Calculated properties

formula  system  theory  remark  result
Si(001)-2×1 with H termination  reaction GeH3(g) + H* → GeH4(g) (abstraction by a radical) at a surface Si atom, A<sub>cell</sub> = 2.36 nm²  r2SCAN+rVV10  -  zero-point correction to the activation barrier (from the adsorbed state) -0.06 eV; zero-point correction to the transition-state energy (relative to the separated reactants) -0.03 eV; zero-point correction to the adsorption energy before reaction 0.03 eV; zero-point correction to the reaction energy (from the separated reactants to the separated products) 0.05 eV
clean Si(001)-2×1 with one C atom at the nearest top-layer site of the same type, not bonded to the site  reaction SiH3CH3(g) → SiH2CH3* + H* (dissociative adsorption) at the two atoms of one dimer (bare Si and bare Si), in-plane supercell area 2.36 nm²  r2SCAN+rVV10  -  zero-point correction to the activation barrier (from the adsorbed state) -0.01 eV; zero-point correction to the transition-state energy (relative to the separated reactants) 0.01 eV; zero-point correction to the adsorption energy before reaction 0.03 eV; zero-point correction to the reaction energy (from the separated reactants to the product) 0.05 eV
H/Si<sub>0.5</sub>Ge<sub>0.5</sub>(100)-(2×1) with 1 H on every dimer atom  reaction Si-H* + GaMe3 → Si-GaMe2* + CH4 (ligand exchange on a hydrogen-ended surface), in-plane supercell area 1.22 nm²  r2SCAN+rVV10  one random arrangement of the alloy  zero-point correction to the activation barrier (from the adsorbed state) -0.02 eV; zero-point correction to the transition-state energy (relative to the separated reactants) 0.02 eV; zero-point correction to the adsorption energy before reaction 0.04 eV; zero-point correction to the reaction energy (from the separated reactants to the separated products) 0.09 eV
otherwise H-covered Si(001)-2×1, with one Sn atom just under the site  reaction SiH2Cl2(g) → SiH2Cl* + Cl* (dissociative adsorption) at the two atoms of one dimer (bare Si and bare Si), 2.36 nm² cell  r2SCAN+rVV10  -  zero-point correction to the activation barrier (from the adsorbed state) -0.01 eV; zero-point correction to the transition-state energy (relative to the separated reactants) 0.00 eV; zero-point correction to the adsorption energy before reaction 0.01 eV; zero-point correction to the reaction energy (from the separated reactants to the product) 0.02 eV
unmodified (001) face of monoclinic-phase HfO<sub>2</sub>  etch step (*F)3(*O)2(*OH)HfF → the surface without it + HfF4(g) (HfF4 leaving; once the site has reacted with 4 HF), 1.06 nm² slab cell  r2SCAN+rVV10  it's only for a move to another site; the saddle may be that of another motion; the surface is metastable, as it has a lower form  zero-point correction to the activation barrier -0.04 eV
α-cristobalite SiO2(101) with 4.9 single silanols per nm²  reaction O-H* + SiCl4 → O-SiCl3* + HCl (first ligand exchange), 1.63 nm² cell  r2SCAN+rVV10  -  zero-point correction to the activation barrier (from the adsorbed state) -0.01 eV; zero-point correction to the transition-state energy (relative to the separated reactants) 0.00 eV; zero-point correction to the adsorption energy before reaction 0.01 eV; zero-point correction to the reaction energy (from the separated reactants to the separated products) -0.11 eV
H-covered Ge(001)-2×1  reaction H* + H* → H2(g) (recombinative desorption; both atoms leave one Ge atom) with both atoms from the first of two neighbouring top atoms that aren't dimerised (GeH-H and GeH-H), 2.56 nm² cell  r2SCAN+rVV10  -  zero-point correction to the activation barrier -0.11 eV; zero-point correction to the reaction energy (to the separated products) -0.13 eV
hydroxylated hexagonal La<sub>2</sub>O<sub>3</sub>(0001) surface with 10.0 OH/nm²  reaction O-H* + O-Hf(NEtMe)3* → (O)2Hf(NEtMe)2* + HNEtMe (later ligand exchange; following O-H* + Hf(NEtMe)4 → O-Hf(NEtMe)3* + HNEtMe; the grafted Hf is bonded to one O and one OH of the surface), in-plane supercell area 1.20 nm²  r2SCAN+rVV10  -  zero-point correction to the activation barrier -0.11 eV; zero-point correction to the reaction energy (to the separated products) 0.04 eV
W(110) with 8.0 O per nm² on its terrace  etch step *WO2 + *O → WO3(g) (the W is an adatom, and takes O from the terrace), 1.13 nm² cell  r2SCAN+rVV10  -  zero-point correction to the activation barrier -0.03 eV; zero-point correction to the reaction energy (to the separated products) -0.03 eV
5-fold site of α-AlF<sub>3</sub>(01-12)  ligand transfer F* + SiCl2(CH3)2 → Cl* + SiFCl(CH3)2, which hands Cl to a top Al atom (originally bonded to 5 F), 1.92 nm² slab cell  r2SCAN+rVV10  -  zero-point correction to the activation barrier (from the adsorbed state) 0.01 eV; zero-point correction to the transition-state energy (relative to the separated reactants) 0.03 eV; zero-point correction to the adsorption energy before reaction 0.02 eV
a-Si<sub>3</sub>N<sub>4</sub> (NH<sub>2</sub> areal density = 4.3 nm⁻², NH areal density = 4.3 nm⁻²)  etch step (*N)SiF3 + HF(g) + NH3(g) → *NH + NH3(g) + SiF4(g) (HF breaking the last Si-N back bond, with NH3 as the proton's relay; once the site has reacted with 2 HF; the site also has a dative bond to *NH2), target Si starting with three Si–F bonds (1.61, 1.61, 1.63 Å) and two Si–N bonds (1.73, 2.15 Å), 1.73 Å bond severed, in-plane cell area 1.16 nm²  r2SCAN+rVV10  one patch of a glass that a learned potential made; one site of one small amorphous model; the surface is metastable, as it has a lower form  zero-point correction to the activation barrier (from the adsorbed state) 0.02 eV; zero-point correction to the transition-state energy (relative to the separated reactants) 0.18 eV; zero-point correction to the co-adsorption energy of both molecules before reaction 0.16 eV
Rh(111) with 1.0×10¹⁴ F/cm² on its terrace  etch step *RhF2 + *F → RhF3(g) (the Rh is an adatom, and takes F from the terrace), 0.99 nm² slab cell  r2SCAN+rVV10  r2SCAN+rVV10's magnetism here may be an artefact  zero-point correction to the activation barrier -0.02 eV
OH-terminated α-Al<sub>2</sub>O<sub>3</sub>(0001) with a bridging-OH coverage of 15.3 per nm²  reaction O-AlMe(OiPr)* → O-AlHMe* + Me2C=O (β-hydride elimination; following O-H* + AlMe2(OiPr) → O-AlMe(OiPr)* + CH4; the grafted Al is bonded to one O and one OH of the surface), in-plane supercell area 1.37 nm²  r2SCAN+rVV10  -  zero-point correction to the activation barrier -0.18 eV; zero-point correction to the reaction energy (to the separated products) -0.14 eV
diamond(111), with one H on each top C atom  reaction C-H* + MoO2Cl2 → C-MoO2Cl* + HCl (ligand exchange on a hydrogen-ended surface), 0.88 nm² cell  r2SCAN+rVV10  -  zero-point correction to the activation barrier (from the adsorbed state) -0.19 eV; zero-point correction to the transition-state energy (relative to the separated reactants) -0.18 eV; zero-point correction to the adsorption energy before reaction 0.00 eV; zero-point correction to the reaction energy (from the separated reactants to the separated products) -0.18 eV
otherwise clean Si(001)-2×1, with one P atom just under the site  reaction SiH2* → SiH* + H* (decomposition of an adsorbed fragment; the group's H moves to a surface Si atom that is bonded to its site) bridging neighbouring atoms of two dimers in one row (Si and Si), 2.36 nm² cell  r2SCAN+rVV10  -  zero-point correction to the activation barrier -0.05 eV; zero-point correction to the reaction energy -0.02 eV
AlN(10-10) passivated with NH<sub>2</sub> on Al and H on N, one on each top-layer atom  reaction N-H* + N-AlEt2* → (N)2AlEt* + C2H6 (later ligand exchange; following N-H* + AlEt3 → N-AlEt2* + C2H6; the grafted Al is bonded to one N and one NH2 of the surface), in-plane supercell area 0.93 nm²  r2SCAN+rVV10  -  zero-point correction to the activation barrier -0.12 eV; zero-point correction to the reaction energy (to the separated products) -0.08 eV
bare Ru(0001) surface  reaction NH3 → NH2* + H* (dissociative adsorption), in-plane supercell area 1.01 nm²  r2SCAN+rVV10  -  zero-point correction to the activation barrier (from the adsorbed state) -0.18 eV; zero-point correction to the transition-state energy (relative to the separated reactants) -0.07 eV; zero-point correction to the adsorption energy before reaction 0.11 eV; zero-point correction to the reaction energy (from the separated reactants to the product) -0.05 eV
pristine Ag(111) surface  etch step SF6(g) → 3 F (each on 2 Ag) + SF3 (near the surface, with no covalent bond to it), where the SF3 is held as a cation (SF6 breaking its S-F bond), 1.15 nm² slab cell  r2SCAN+rVV10  a structure isn't fully relaxed  zero-point correction to the activation barrier (from the adsorbed state) -0.17 eV; zero-point correction to the transition-state energy (relative to the separated reactants) -0.17 eV
bare WZ ZnO (10-10) surface  etch step CHF3(g) → CHF2 (on 1 O) + F (on 2 Zn) (CHF3 breaking its C-F bond), A<sub>cell</sub> = 1.34 nm²  r2SCAN+rVV10  -  zero-point correction to the activation barrier (from the adsorbed state) -0.06 eV; zero-point correction to the transition-state energy (relative to the separated reactants) -0.04 eV; zero-point correction to the adsorption energy before reaction 0.02 eV; zero-point correction to the reaction energy (from the separated reactants to the product) 0.01 eV